DFT results

We ran r²SCAN on a TlIn3S5(001) slab [C2/m, monoclinic] (outermost layer half a plane of In, subsurface S) and found that its Δz of surface In (positive away from the slab center) is -1.22 Å.
We ran r²SCAN with HSE06 band edges on Sn_{Zn} in kesterite CZTSe [I-4, tetragonal] (remark: further charges may be stable) and found that its (1+/2+) defect level above the top of the valence band is 0.52 eV and its (1+/2+) defect level below the bottom of the conduction band is 0.26 eV.
We ran r²SCAN on neutral V_{P} in enargite-type copper thiophosphate (under phosphorus-rich conditions) and found that its E_form is 3.6 eV.
We ran r²SCAN on a CoAl6(111) slab [Cmcm, orthorhombic] (outermost layer Al, subsurface Al, Al and Al) and found that its Δz of surface Al (positive away from the slab center) is -0.17 Å.
When a random mixed crystal of BixSc1−xFeO3 (x = 0.75) [R3c, rhombohedral] is calculated with HSE, the calculated bandgap energy is 3.2 eV.
We ran r²SCAN+rVV10 on indium monosulfide [C2/m, monoclinic] and found that its E_exfol is 25.9 meV/Å², its E_exfol/atom is 149 meV atom⁻¹, its E_exf (unrelaxed layer) is 35.2 meV/Å² and its IE (monolayer) is 6.00 eV.
We ran r²SCAN on the (120) surface of Cu2HgSiS4 [Pmn21] (ending in Si over CuS, from the bulk band edges) and found that its EA is 4.6 eV.
We ran r²SCAN on a dilute O solute on B's site in TaB [Cmcm] and found that its dissolution energy at saturation is 3.15 eV and its volume change is 2.8 Å³ per solute atom.